Rh3Ru (space group Pm-3m, No. 221), lattice parameters set to Rh3Co values by r2SCAN -> lowest optical phonon at the zone centre (negative if imaginary) 186.3 cm⁻¹